hexagonal BaH6N2Se12Sr3 [P-6, hexagonal] was studied in r2SCAN meta-GGA, where its formation enthalpy equals -0.57 eV per atom.
Within PBE0@PBE, chalcopyrite zinc germanium diarsenide is found to have a calculated electronic band gap of 1.74 eV. Measurements on ZnGeAs2 (I-42d) find a band gap of 1.15 eV.
monoclinic ReS4W [Pm, monoclinic] was studied in PBE+D3(BJ), where its lattice constant a equals 5.450 angstrom, its unit-cell edge length b equals 3.124 angstrom, its cell parameter along the c axis equals 6.290 angstrom, its mass density equals 8.066 g cm⁻³, its mean nearest-neighbour (NN) spacing equals 2.390 angstrom and its angle between the a and c axes of the conventional cell equals 106.7 deg.
Within DFT (PBE), N incorporated on the O sublattice (N_O) (next to 2 Al) in monoclinic Al2Ga2GeO8 [C2/m, monoclinic] (1/16 substitution) is found to have a total magnetization of the cell of 0.999 μB and a maximum local spin moment of 0.553 μB.
Within DFT-LDA, rhombohedral HfN4Si2 [R3m, rhombohedral] is found to have a static dielectric constant κ of 22.4.
A two-dimensional crystal of trigonal ordered InSe0.5S0.5 [P3m1, trigonal] (thickness of 2 layers) was studied in HSE06@PBE, where its calculated electronic band gap equals 1.80 eV.
Within revPBE, a (010) slab of orthorhombic AgCoCu3 [Imm2, orthorhombic] (thickness t = 7.2 Å) is found to have a magnetic moment per atom of 0.33 μB per atom.
Sb incorporated on the S sublattice (Sb_S) (site 5 of 5) in trigonal Hf3S5Se [P3m1, trigonal] (1/20 substitution) was studied in PET-OMat-S+D3(BJ) (machine-learned potential), where its substitution energy E_sub equals 3.34 eV.
HfTiN2 [P4/mmm] was studied in DFT (PBEsol), where its formation enthalpy equals -1.93 eV per atom.
The (11-20) surface of WSiC2 [R3m] (6.2 Å film) was studied in DFT (PBEsol), where its E_vac − E_CBM equals 4.71 eV.
cubic palladium monogermanide [P2_13, cubic] was studied in PW91 (remark: doubtful: it includes the strain energy of another functional's geometry), where its formation enthalpy equals -0.32 eV per atom.
Within PET-OMAD-S (machine-learned potential), Sn incorporated on the As sublattice (Sn_As) (next to 6 Zr) in hexagonal ordered Zr0.5Ti0.5As [P-6m2, hexagonal] (1/16 substitution) is found to have a substitution energy E_sub of 1.64 eV.